First-principles data

Within r2SCAN meta-GGA, the N_{O}-Zr_{Si} complex in quartz (SiO₂) (space group P3₂21, no. 154) (charge +1, C1 symmetry, atom: the defect's N, with 1 O, 1 Si and 1 Zr as neighbours) (remark: the structure may be metastable in r2SCAN) is found to have a highest local vibrational mode (LVM) frequency with only this atom allowed to move of 873 cm⁻¹, an Einstein wavenumber along the intermediate principal axis (all other atoms fixed) of 685 cm⁻¹ and an Einstein wavenumber along the softest principal axis (all other atoms fixed) of 402 cm⁻¹.
Within r2SCAN meta-GGA, interstitial H next to interstitial O in β-Ga2O3 (space group C2/m) (charge -1, C1 but nearly Cs symmetry, atom: the defect's H, with 1 O as neighbours) is found to have a highest local vibrational mode (LVM) frequency with only this atom allowed to move of 2839 cm⁻¹, an Einstein wavenumber along the intermediate principal axis (all other atoms fixed) of 1093 cm⁻¹ and an Einstein wavenumber along the softest principal axis (all other atoms fixed) of 1028 cm⁻¹.
C on Ge's site next to interstitial H in diamond-cubic Ge (space group Fd-3m) (at the measured lattice, charge -1, C3v symmetry, atom: the defect's C, with 1 H and 3 Ge as neighbours) was studied in r2SCAN meta-GGA, where its highest local vibrational mode (LVM) frequency with only this atom allowed to move equals 870 cm⁻¹, its Einstein wavenumber along the intermediate principal axis (all other atoms fixed) equals 581 cm⁻¹ and its Einstein wavenumber along the softest principal axis (all other atoms fixed) equals 581 cm⁻¹.
Within r2SCAN meta-GGA, interstitial C next to interstitial O in 4H-SiC (space group P63mc) (4H polytype, charge +1, Cs symmetry, atom: the defect's O, with 1 C and 2 Si as neighbours) is found to have a highest local vibrational mode (LVM) frequency with only this atom allowed to move of 962 cm⁻¹, an Einstein wavenumber along the intermediate principal axis (all other atoms fixed) of 680 cm⁻¹ and an Einstein wavenumber along the softest principal axis (all other atoms fixed) of 308 cm⁻¹.
Within r2SCAN meta-GGA, the Cᵢ-Oᵢ complex in diamond cubic Si (space group Fd3̄m, no. 227) (charge +1, Cs symmetry, atom: the defect's O, with 3 Si as neighbours) is found to have a highest local vibrational mode (LVM) frequency with only this atom allowed to move of 691 cm⁻¹, an Einstein wavenumber along the intermediate principal axis (all other atoms fixed) of 452 cm⁻¹ and an Einstein wavenumber along the softest principal axis (all other atoms fixed) of 273 cm⁻¹.
The Si_{Hf}-Hᵢ complex in hafnon (HfSiO₄) (charge -1, C1 symmetry, atom: the defect's Si, with 1 H and 3 O as neighbours) was studied in r2SCAN meta-GGA, where its highest local vibrational mode (LVM) frequency with only this atom allowed to move equals 682 cm⁻¹, its Einstein wavenumber along the intermediate principal axis (all other atoms fixed) equals 592 cm⁻¹ and its Einstein wavenumber along the softest principal axis (all other atoms fixed) equals 469 cm⁻¹.
The C_{Al}-Zn_{Al} complex in alpha-Al₂O₃ (space group R3̄c, no. 167) (charge 0, C1 symmetry, atom: the defect's C, with 3 O as neighbours) was studied in r2SCAN meta-GGA, where its highest local vibrational mode (LVM) frequency with only this atom allowed to move equals 1292 cm⁻¹, its Einstein wavenumber along the intermediate principal axis (all other atoms fixed) equals 1192 cm⁻¹ and its Einstein wavenumber along the softest principal axis (all other atoms fixed) equals 716 cm⁻¹.
Within r2SCAN meta-GGA, C on O's site next to interstitial H in HfZrO4 (space group Pc) (polar orthorhombic phase, Hf and Zr in alternate (001) planes, charge +1, at a 3-fold site of O, C1 symmetry, atom: the defect's C, with 1 H, 1 O, 1 Zr and 1 Hf as neighbours) (remark: the structure may be metastable in r2SCAN) is found to have a highest local vibrational mode (LVM) frequency with only this atom allowed to move of 947 cm⁻¹, an Einstein wavenumber along the intermediate principal axis (all other atoms fixed) of 776 cm⁻¹ and an Einstein wavenumber along the softest principal axis (all other atoms fixed) of 563 cm⁻¹.
Within r2SCAN meta-GGA, C on Si's site next to a vacancy of N in beta-Si3N4 (space group P63/m) (charge -2, C1 symmetry, atom: the defect's C, with 2 N and 1 Si as neighbours) (remark: further local modes may be missing) is found to have a highest local vibrational mode (LVM) frequency with only this atom allowed to move of 871 cm⁻¹, an Einstein wavenumber along the intermediate principal axis (all other atoms fixed) of 793 cm⁻¹ and an Einstein wavenumber along the softest principal axis (all other atoms fixed) of 462 cm⁻¹.
Interstitial H next to interstitial H in wurtzite AlN (space group P63mc) (charge 0, C3v symmetry, atom: the other of the defect's two H, with 1 H and 3 Al as neighbours) was studied in r2SCAN meta-GGA, where its highest local vibrational mode (LVM) frequency with only this atom allowed to move equals 3066 cm⁻¹, its Einstein wavenumber along the intermediate principal axis (all other atoms fixed) equals 1255 cm⁻¹ and its Einstein wavenumber along the softest principal axis (all other atoms fixed) equals 1251 cm⁻¹.
Within r2SCAN meta-GGA, C on O's site next to Si on Hf's site in monoclinic HfO2 (space group P21/c) (charge +2, at a 3-fold site of O, C1 symmetry, atom: the defect's C, with 2 O, 1 Si and 1 Hf as neighbours) is found to have a highest local vibrational mode (LVM) frequency with only this atom allowed to move of 904 cm⁻¹, an Einstein wavenumber along the intermediate principal axis (all other atoms fixed) of 714 cm⁻¹ and an Einstein wavenumber along the softest principal axis (all other atoms fixed) of 601 cm⁻¹.
Within r2SCAN meta-GGA, the Mg_{Sc}-N_{O} complex in cubic Sc₂O₃ (charge +2, C1 symmetry, atom: the defect's Mg, with 5 O and 1 N as neighbours) is found to have a highest local vibrational mode (LVM) frequency with only this atom allowed to move of 429 cm⁻¹, an Einstein wavenumber along the intermediate principal axis (all other atoms fixed) of 359 cm⁻¹ and an Einstein wavenumber along the softest principal axis (all other atoms fixed) of 350 cm⁻¹.